Computed values

Within rev-vdW-DF2//r2SCAN+rVV10, the reaction O-H* + InEt3 → O-InEt2* + C2H6 (first ligand exchange) on a-InGaZnO4 (6.9 OH/nm²) (1.16 nm² cell) (remark: r2SCAN+rVV10 missed its lab check on barriers; one patch of a glass that a learned potential made) is found to have an activation barrier (from the adsorbed state) of 0.31 eV, a transition-state energy (relative to the separated reactants) of -0.97 eV, a reverse barrier (from the adsorbed products) of 1.50 eV and an overall barrier (largest rise from any state to a later one, desorption included) of 0.31 eV. Within RPBE//r2SCAN+rVV10, the reaction CH3(g) + H* → CH4(g) (abstraction by a radical) at a surface N atom on H-covered InN(000-1) (H on three top atoms in four, 1.30 nm² cell) (remark: r2SCAN+rVV10 missed its lab check on barriers) is found to have an activation barrier (from the adsorbed state) of 0.39 eV, a transition-state energy (relative to the separated reactants) of 0.39 eV and a reverse barrier (from the adsorbed products) of 0.44 eV.